Simulation summary

gaseous TaOBr, name: bromooxotantalum; ωB97M-V without VV10//ωB97X-D3(BJ) (remark: not checked against measurements; a ground state's spin is unsure); mean static electronic polarisability 11.9 Å³
gaseous Mo(SiMe3)F5, name: pentafluoro(trimethylsilyl)molybdenum; ωB97M-V without VV10//ωB97X-D3(BJ) (remark: not checked against measurements); mean static electronic polarisability 16.5 Å³
gaseous Sn(OtBu)3, name: tris(tert-butoxo)tin; ωB97M-V without VV10//ωB97X-D3(BJ) (remark: not checked against measurements); mean static electronic polarisability 30.5 Å³
gaseous SiCpF2, name: (cyclopentadienyl)difluorosilicon; ωB97M-V without VV10//ωB97X-D3(BJ) (remark: not checked against measurements); mean static electronic polarisability 12.3 Å³
gaseous TaF5(NCMe), name: (acetonitrile)pentafluorotantalum; ωB97M-V without VV10//ωB97X-D3(BJ) (remark: not checked against measurements); mean static electronic polarisability 10.5 Å³
gaseous MgH(OiPr), name: hydrido(isopropoxo)magnesium; ωB97M-V without VV10//ωB97X-D3(BJ) (remark: not checked against measurements); mean static electronic polarisability 10.6 Å³
gaseous Ga(tBu)3, name: tris(tert-butyl)gallium; ωB97M-V without VV10//ωB97X-D3(BJ) (remark: not checked against measurements); mean static electronic polarisability 26.8 Å³
gaseous CrCl2, name: chromium dichloride; ωB97M-V without VV10//ωB97X-D3(BJ) (remark: not checked against measurements); mean static electronic polarisability 8.85 Å³
gaseous InH(OH)2, name: hydridodihydroxoindium; ωB97M-V without VV10//ωB97X-D3(BJ) (remark: not checked against measurements); mean static electronic polarisability 6.55 Å³
gaseous SiO2, name: silicon dioxide; ωB97M-V without VV10//ωB97X-D3(BJ) (remark: not checked against measurements); mean static electronic polarisability 4.33 Å³
gaseous B(NH2)3, name: triaminoborane; ωB97M-V without VV10//ωB97X-D3(BJ) (remark: not checked against measurements); mean static electronic polarisability 6.40 Å³
gaseous RhMe(CO), name: carbonyl(methyl)rhodium; ωB97M-V without VV10//ωB97X-D3(BJ) (remark: not checked against measurements); mean static electronic polarisability 9.73 Å³
gaseous InMe2Ph, name: dimethyl(phenyl)indium; ωB97M-V without VV10//ωB97X-D3(BJ) (remark: not checked against measurements); mean static electronic polarisability 19.9 Å³
gaseous RuOCl4, name: tetrachlorooxoruthenium; ωB97M-V without VV10//ωB97X-D3(BJ) (remark: not checked against measurements); mean static electronic polarisability 15.6 Å³
gaseous HfF3(NMe2), name: (dimethylamido)trifluorohafnium; ωB97M-V without VV10//ωB97X-D3(BJ) (remark: not checked against measurements); mean static electronic polarisability 10.5 Å³
gaseous BF2(NH2), name: aminodifluoroborane; ωB97M-V without VV10//ωB97X-D3(BJ) (remark: not checked against measurements); mean static electronic polarisability 3.68 Å³